Crystal, System, Method, Remark, Result
dissociation of CH3NCH2* into CH3NCH* and H* on the Si-terminated TiSi(210) surface (lattice parameters b < c < a), -, rev-vdW-DF2, this method missed its lab check, activation energy from the adsorbed reactant 0.74 eV; transition-state energy relative to the gas-phase reactant -0.99 eV
decomposition of adsorbed CHNH to adsorbed CH and adsorbed NH on Co/Si-terminated CoSi2(110), -, optB88-vdW//rev-vdW-DF2, the same calculation in rev-vdW-DF2 missed its lab check, activation energy from the adsorbed reactant 1.03 eV
surface reaction AlH2Br_ads → AlHBr_ads + H_ads on single-crystal Mo(110), -, r2SCAN+rVV10//rev-vdW-DF2, the same calculation in rev-vdW-DF2 missed its lab check, activation energy from the adsorbed reactant 0.02 eV; transition-state energy relative to the gas-phase reactant -3.47 eV
the reaction SiCl2OH* → SiClOH* + Cl* on Si-terminated Mo3Si(110), -, rev-vdW-DF2, this method missed its lab check, activation energy from the adsorbed reactant 0.29 eV
Si(CH3)(OC(CF3)(CHC(CF3)(O)))* → SiOC(CF3)(CHC(CF3)(O))* + CH3* on Ir(111), -, r2SCAN+rVV10//rev-vdW-DF2, the same calculation in rev-vdW-DF2 missed its lab check, activation energy from the adsorbed reactant 1.27 eV
the reaction Al(CH3CH(CH2)CH3)(Cp)* → Al(CH3CH(CH2)CH3)* + (Cp)* on Al-terminated RuAl(100), -, RPBE//rev-vdW-DF2, -, activation energy from the adsorbed reactant 0.47 eV
formation of surface-bound cyclopentadiene and H* from cyclo[CH2CH2CHCHCH]* on TiN(100) terminated by both nitrogen and titanium, -, r2SCAN+rVV10//rev-vdW-DF2, the same calculation in rev-vdW-DF2 missed its lab check, activation energy from the adsorbed reactant 1.31 eV
surface reaction CH2CO_ads → CH2C_ads + O_ads on single-crystal Rh(211), -, r2SCAN+rVV10//rev-vdW-DF2, the same calculation in rev-vdW-DF2 missed its lab check; the slab's lower magnetic state isn't used, activation energy from the adsorbed reactant 0.64 eV; transition-state energy relative to the gas-phase reactant -1.84 eV
surface reaction CH3NCH2* → CH3NCH* + H* on the Si-terminated IrSi(011) surface (axes b < a < c), -, rev-vdW-DF2, this method missed its lab check, activation energy from the adsorbed reactant 0.35 eV; transition-state energy relative to the gas-phase reactant -1.35 eV
*CCCCC → *CCC + *C2 on the Si-terminated (112) facet of tetragonal-phase WSi2, -, rev-vdW-DF2, this method missed its lab check; the surface itself rearranges, activation energy from the adsorbed reactant 2.00 eV
elementary step CHOH* + * → CH* + OH* on Al-terminated Al3Ta(110), -, optB88-vdW//rev-vdW-DF2, the same calculation in rev-vdW-DF2 missed its lab check, activation energy from the adsorbed reactant 0.02 eV
the reaction SiHN(C(CH3)(NCH(CH3)2))(CH(CH3)2)* → iPr-amd* + SiH* on Si-terminated NiSi2(111), "iPr-amd: N,N'-diisopropylacetamidinate", RPBE//rev-vdW-DF2, the saddle has no imaginary mode on a rigid slab; the saddle is mainly another motion than the bond's breaking, activation energy from the adsorbed reactant 0.71 eV
the reaction H2* → 2 H* on Ru(0001) precovered with 2.0 CH2CHCHCH2 per nm², 1.02 nm² cell, RPBE//rev-vdW-DF2, an adsorbed state may be short-lived, activation energy from the adsorbed reactant 0.00 eV
reaction NiCp(NO)* → Ni(Cp)* + NO* on Al/Ni-terminated NiAl(110), -, r2SCAN+rVV10//rev-vdW-DF2, the same calculation in rev-vdW-DF2 missed its lab check, activation energy from the adsorbed reactant 0.63 eV; transition-state energy relative to the gas-phase reactant -1.87 eV
dissociation of adsorbed SiClOCH(CH3)2 into adsorbed CH3CH(CH3)O and SiCl on the Si-terminated C54 TiSi2(111) surface, -, r2SCAN+rVV10//rev-vdW-DF2, the same calculation in rev-vdW-DF2 missed its lab check, activation energy from the adsorbed reactant 0.77 eV
decomposition of adsorbed CH2CCC to adsorbed CH2C and adsorbed C2 on Co/Si-terminated CoSi(100), -, rev-vdW-DF2, this method missed its lab check, activation energy from the adsorbed reactant 1.21 eV